Simulation summary

HSE06-D3(BJ) on r2SCAN+rVV10 geometries predicts that one He atom on free-standing pristine monolayer 1T-PtSe2 (remark: r2SCAN+rVV10 missed its lab check on the few such cases measured) has an adsorption energy (in its physisorption well, negative if bound) of -0.024 eV.
ωB97M-V//ωB97X-D3(BJ) gives the gas-phase dissociative ionization e⁻ + AlHMe → AlMe + H⁺ + 2 e⁻ (remark: not checked against measurements) a thermochemical threshold energy at 0 K of 15.29 eV.
HISS gives an O vacancy with added F near the interface of amorphous HfO2 on monolayer WSe2 (2.0 Å into the amorphous HfO2 from interface 1) (remark: one site in one model; includes a wider rearrangement of the stack; not checked against measurements) a binding energy (positive if bound) relative to a free F atom (charge +1 before and after) of 7.56 eV.
harmonic transition-state theory on rev-vdW-DF2 predicts that bond scission in CH3N* yielding CH3* + N* on Si-terminated HfSi(210) (axes chosen so that b < c < a) (remark: this method missed its lab check on barriers) has a log10 of the forward rate constant in s⁻¹ (200 °C) of -3.5, a log10 of the forward rate constant in s⁻¹ (300 °C) of -0.5, a log10 of the forward rate constant in s⁻¹ (400 °C) of 1.6 and a log10 of the backward rate constant in s⁻¹ (300 °C, per site at unit coverages) of 1.3.
scalar-relativistic r2SCAN predicts that a neutral Co atom interacting with a neutral Bi atom in vacuum (lowest electronic state found) has a highest occupied orbital energy (1.4 Å apart) of -4.38 eV, a highest occupied orbital energy (1.5 Å apart) of -4.93 eV, a highest occupied orbital energy (1.6 Å apart) of -4.52 eV, a highest occupied orbital energy (1.8 Å apart) of -4.63 eV, a highest occupied orbital energy (2 Å apart) of -4.61 eV and a highest occupied orbital energy (2.2 Å apart) of -4.81 eV.
ωB97M-V//r2SCAN+rVV10 predicts that the reaction Al(hfac)* + 2 F* → Al vacancy + AlF2(hfac)(g) at a top Al atom (originally bonded to 3 O and 3 F) on fluorinated α-Al2O3(0001), with 15.3 F per nm² (1.37 nm² cell) (remark: not checked against measurements; a state may be metastable) has a desorption energy of the etch product of 2.35 eV.
DFT-r2SCAN predicts that the 12 In atoms in amorphous In-Ga-Zn oxide (In:Ga:Zn = 1:1:4) (defect-free, quenched sample 2) (remark: not checked against measurements; a learned potential made the glass) has a mean initial-state In 1s binding-energy shift (of the 5 bonded to 5 O, relative to the mean of all) of 0.05 eV and a mean initial-state In 1s binding-energy shift (of the 7 bonded to 6 O, relative to the mean of all) of -0.03 eV.
r2SCAN+rVV10 gives the band of the umbrella of CH3 bonded to C (mixed with the wag of CH2 bonded to C and N; 4 modes per cell) at the reacting site after the step Hf(NEtMe)4 → Hf(NEtMe)3* + NEtMe* on bare α-quartz SiO2(0001), closed by siloxane bridges (1.4 nm² cell) (remark: not checked against measurements; the product may have lower forms) an infrared intensity (per cell, field normal to the surface) of 22 km/mol.
rev-vdW-DF2 predicts that the reaction SiH4* + Cl* → SiH3* + HCl* on Mo(110) precovered with 8.9 Cl per nm² (1.12 nm² cell) (remark: this method missed its lab check on clean surfaces' barriers; an adsorbed state may be short-lived; it may split as it lands; a lower path, on which other bonds change too, may exist; only an estimate, as no saddle converged) has an activation barrier from the separately adsorbed reactants of 1.88 eV.
CCSD(T)//ωB97X-D3(BJ) predicts that the gas-phase bond fission of OsO2Cl yielding OsO2 + Cl (remark: not checked against measurements; some of this molecule's thresholds have a large triples correction) has a bond dissociation energy at 0 K of 4.05 eV.
DFT (LDA) predicts that (Zn, Zr)-codoped w-GaN with Zn on 8.33% and Zr on 8.33% of cation sites (stress-free, one quasi-random Ga40Zn4Zr4N48 cell) (remark: the same calculation in r2SCAN+rVV10 missed its lab check) has an optical permittivity perpendicular to c of 6.11 and an optical permittivity along c of 6.37.
r2SCAN molecular dynamics gives one impact of a neutral 25 eV Ar atom on bare monoclinic HfO2(-111) (incident along the normal, on a line that passes 0.80 Å from O 1.2 Å below the top and 1.59 Å from Hf 1.2 Å below the top, slab at 0 K, depths below the host's highest atom, negative above it) (remark: one trajectory, not a mean) a kinetic energy of the slab (at 36.4 fs) of 8.89 eV, a kinetic energy of the slab (at 52.4 fs) of 8.17 eV, a kinetic energy of the slab (at 101 fs) of 7.48 eV, a kinetic energy of the slab (at 131 fs) of 7.04 eV, a kinetic energy of the slab (at 146 fs) of 8.81 eV and a kinetic energy of the slab (at 176 fs) of 9.30 eV.
DFT-PBEsol predicts that (Mg, Ti)-codoped w-GaN with Mg on 16.7% and Ti on 16.7% of cation sites (stress-free, one quasi-random Ga32Mg8Ti8N48 cell, single domain) (remark: not checked against measurements) has a piezoelectric constant e33 of 1.14 C/m², a piezoelectric constant e31 of -0.44 C/m², a piezoelectric constant e15 of -0.24 C/m² and a piezoelectric constant e31,f of a clamped film of -0.89 C/m².
harmonic transition-state theory on r2SCAN+rVV10//rev-vdW-DF2 gives H abstraction from adsorbed SiH2OC(CH3)(CHC(CH3)(O)), giving SiHOC(CH3)(CHC(CH3)(O))* + H*, on Ni/Si-terminated NiSi(111) (remark: the same calculation in rev-vdW-DF2 missed its lab check on barriers; the barrier may be too low, as DFT didn't follow the whole path) a log10 of the forward rate constant in s⁻¹ (200 °C) of 7.7, a log10 of the forward rate constant in s⁻¹ (300 °C) of 8.6, a log10 of the forward rate constant in s⁻¹ (400 °C) of 9.2 and a log10 of the backward rate constant in s⁻¹ (300 °C, per site at unit coverages) of 4.9.
r2SCAN+rVV10 predicts that monoclinic (P21/c) HfO2 with C on 3.12% of the cation sites (stress-free, one quasi-random Hf31CO64 cell) (remark: not checked against measurements) has a shortest edge of the pseudocubic cell of 5.110 Å, a middle edge of the pseudocubic cell of 5.162 Å and a longest edge of the pseudocubic cell of 5.280 Å.
RPBE//rev-vdW-DF2 predicts that the reaction TaBr5* + SiH3* → TaBr4* + SiH3Br* on Si-terminated TaSi2(10-12) (remark: this method puts whole depositions too far uphill) has a reaction energy (each species adsorbed separately) of 0.02 eV.